CCSD(T)//PBE0-D3(BJ) run on the gas-phase reaction SnMe3(OH) → SnMe2(OH) + Me finished: bond dissociation enthalpy at 298 K = 290.1 kJ mol⁻¹
ωB97M-V//PBE0-D3(BJ) run on gas-phase reaction AlMe3 → AlMe2 + Me (remark: not checked against measurements) finished: bond dissociation enthalpy at 298 K = 356.5 kJ mol⁻¹, Gibbs energy change on reaction at 298 K and 1 bar = 312 kJ mol⁻¹, Gibbs energy change on reaction at 500 K and 1 bar = 280 kJ mol⁻¹, Gibbs energy change on reaction at 700 K and 1 bar = 248 kJ mol⁻¹
ωB97M(2)//PBE0-D3(BJ) run on gas-phase reaction ZrCl → Zr + Cl (remark: not checked against measurements; spin-orbit coupling is treated only roughly; a ground state's spin is unsure) finished: bond dissociation enthalpy at 298 K = 452.6 kJ mol⁻¹
ωB97M(2)//PBE0-D3(BJ) run on the gas-phase reaction Ga(NHMe)3 → Ga(NHMe)2 + NHMe (remark: not checked against measurements) finished: bond dissociation enthalpy at 298 K = 345.7 kJ mol⁻¹